{"compound": "monoclinic hafnium dioxide", "space_group": "P2_1/c", "system": "Pd dopant on a Hf site, net spin 0 μB at charge -2 and 1 μB at charge -3", "method": "r2SCAN", "remark": "this method missed its lab check", "(3−/2−) charge transition level above the VBM [eV]": 3.65, "(3−/2−) charge transition level below the CBM [eV]": 0.93}
{"compound": "B-tantalum(V) oxide", "space_group": "C2/c", "system": "interstitial Mo atom", "method": "HSE06", "remark": "a lower state may be missing; less sure for a partly filled d or f shell; the host's gap is unsure; this method missed its lab check", "(4+/5+) charge transition level above the VBM [eV]": 2.25, "(4+/5+) charge transition level below the CBM [eV]": 2.51, "(3+/4+) charge transition level above the VBM [eV]": 2.67, "(3+/4+) charge transition level below the CBM [eV]": 2.09, "(0/1+) charge transition level above the VBM [eV]": 3.77, "(0/1+) charge transition level below the CBM [eV]": 0.99}